{"formula": "4H-silicon carbide", "case": "(Sc_Si + Ti_Si) complex, 4H structure, complex on a Si k-site and a second Si k-site, net charge 0, spin state S = 1/2, approximate point group C1", "xc": "PBEsol on HSE06 geometries", "net spin on all the C atoms [electrons]": 0.85, "net spin on all the Sc atoms [electrons]": 0.08, "net spin on all the Si atoms [electrons]": 0.07, "net spin on all the Ti atoms [electrons]": 0.00}
{"formula": "cubic carbon", "sg": "Fd3̄m", "case": "point defect Y_C, spin-3/2 defect with charge +2 in a roughly C_3v configuration", "xc": "PBEsol on HSE06 geometries", "remark": "the ground state is unsure", "net spin on all the C atoms [electrons]": 2.71, "net spin on all the Y atoms [electrons]": 0.28}